Simulation summary

Crystal  Functional  Result
HgxMg1−xSe (x = 0.5625)/zinc telluride on a (001) ZnTe substrate  HSE06 + SOC  conduction-band edge of ZnTe above that of Hg0.5625Mg0.4375Se 1.552 eV; valence-band edge of Hg0.5625Mg0.4375Se above that of ZnTe -0.712 eV; theoretical Eg(Hg0.5625Mg0.4375Se) 1.149 eV; theoretical Eg(ZnTe) 1.989 eV
In0.1875Al0.8125P/In0.125Ga0.875As on GaAs(001)  HSE06 + SOC  conduction-band edge of In0.125Ga0.875As above that of In0.1875Al0.8125P -0.024 eV; valence-band edge of In0.1875Al0.8125P above that of In0.125Ga0.875As -0.925 eV; theoretical Eg(In0.1875Al0.8125P) 2.039 eV; theoretical Eg(In0.125Ga0.875As) 1.089 eV